Simulation summary

Within rev-vdW-DF2, cyclo[C(CF3)CHC(CF3)OSiO] adsorbed on Ir(111) is found to have a d_max(O-Si) within the adsorbate of 1.76 Å.